[TASK] cubic Mg3AuN in #221, substitutional Cl on the N site, substitution level 1/8 (remark: doubtful): density of states within about 0.4 eV of the Fermi energy = 0.283 states/eV per atom
[vdW-DF2] Ba2InReO6 in Fm-3m: density of states within about 0.4 eV of the Fermi energy = 0.348 states/eV per atom, DOS spin polarization near E_F = 92.64 %, largest local magnetic moment (spin contribution) = 1.484 Bohr magnetons
[OFR2] tetragonal Fe2B in #140, substitutional Mo on the Fe site, substitution level 1/16: density of states within about 0.4 eV of the Fermi energy = 0.689 states/eV per atom, DOS spin polarization near E_F = -18.65 %, net spin magnetisation per cell = 27.13 Bohr magnetons, largest local magnetic moment (spin contribution) = 2.181 Bohr magnetons
[AM05] trigonal MnTi3C2As2 in #156: density of states within about 0.4 eV of the Fermi energy = 0.466 states/eV per atom, DOS spin polarization near E_F = 1.27 %, largest local magnetic moment (spin contribution) = 1.891 Bohr magnetons